compound & symmetry & theory & offset of the lowest direct gap above the band gap calculated with DD-RSH-CAM [eV] \\
\hline
ICl3 & P-1 & DD-RSH-CAM with spin-orbit coupling & 0.11 \\
gamma-LiBO$_{2}$ & - & DD-RSH-CAM & 0.05 \\
lithium magnesium hydride (Li$_{2}$MgH$_{4}$) & Cmmm, no. 65 & DD-RSH-CAM & 0.03 \\
magnesium cadmium arsenide (Mg$_{2}$CdAs$_{2}$) & P3m1, no. 156 & DD-RSH-CAM with spin-orbit coupling & 0.10 \\
InSiHS & P2$_{1}$/m, no. 11 & DD-RSH-CAM with spin-orbit coupling & 0.00 \\
AsBa3Br3 & P2/m & DD-RSH-CAM with spin-orbit coupling & 0.09 \\
ordered TlI$_{1.5}$Br$_{0.5}$ & C2/m, no. 12 & DD-RSH-CAM with spin-orbit coupling & 0.24 \\
Cd4N2Te & R3 & DD-RSH-CAM with spin-orbit coupling & 0.10 \\
rubidium hydride (RbH) & Cmcm, no. 63 & DD-RSH-CAM with spin-orbit coupling & 0.21 \\
lithium silver bismuth selenide (Li$_{2}$AgBiSe$_{3}$) & Cc, no. 9 & DD-RSH-CAM with spin-orbit coupling & 0.24 \\
ScSI & Pmmn & DD-RSH-CAM with spin-orbit coupling & 0.13 \\
sodium lithium antimonide (NaLi$_{2}$Sb) & I$\bar{4}$m2, no. 119 & DD-RSH-CAM with spin-orbit coupling & 0.40 \\
brucite Mg(OH)2 & P-3m1 & DD-RSH-CAM & 0.00 \\
Sn3TeSe5 & P31m & DD-RSH-CAM with spin-orbit coupling & 0.36 \\
lead iodide (PbI$_{2}$) & Pnnm, no. 58 & DD-RSH-CAM with spin-orbit coupling & 0.12 \\
Na2TlBO3 & Pmmn & DD-RSH-CAM with spin-orbit coupling & 0.00 \\
thallium mercury sulfide (Tl$_{2}$Hg$_{3}$S$_{4}$) & C2/c, no. 15 & DD-RSH-CAM with spin-orbit coupling & 0.02 \\
magnesium aluminum selenide (MgAl$_{2}$Se$_{4}$) & R$\bar{3}$m, no. 166 & DD-RSH-CAM with spin-orbit coupling & 0.00 \\
BaH$_{2}$SI$_{2}$ & Pnma, no. 62 & DD-RSH-CAM with spin-orbit coupling & 0.00 \\
calcium tin sulfide (Ca$_{2}$SnS$_{4}$) & Ama2, no. 40 & DD-RSH-CAM with spin-orbit coupling & 0.09 \\
potassium mercury selenide (K$_{2}$Hg$_{3}$Se$_{4}$) & Ibam, no. 72 & DD-RSH-CAM with spin-orbit coupling & 0.13 \\
KBrCl2 & Pbca & DD-RSH-CAM with spin-orbit coupling & 0.10 \\
B3 AlAs & - & DD-RSH-CAM with spin-orbit coupling & 0.86 \\
barium mercury tin sulfide (BaHgSnS$_{4}$) & Ama2, no. 40 & DD-RSH-CAM with spin-orbit coupling & 0.00 \\